Task: estimate the SevenNet-0 (machine-learned potential) result for AlGaCu2O4 (Pc, no. 7).
Answer: enthalpy of formation -1.6 eV/atom

Task: estimate the DFT-PBE result for Hg6AgAu (R-3m, no. 166).
Answer: enthalpy of formation 0.1 eV/atom

Q: What does DFT (LDA) give for ZnGeN2 (P-6m2)?
A: The enthalpy of formation is 0.4 eV/atom.

Q: What does SevenNet-l3i5 (machine-learned potential) give for CoGe (Pm-3m)?
A: The enthalpy of formation is -0.1 eV/atom.